Calculated properties

1. C dopant in an interstitial position at the Σ5 [001](310) symmetric tilt grain boundary in RuAl of CsCl type, areal solute density 1/0.84 nm⁻²: PBEsol (remark: not checked against measurements) segregation energy from an interstitial site in bulk RuAl (negative if bound) (most stable site) -0.85 eV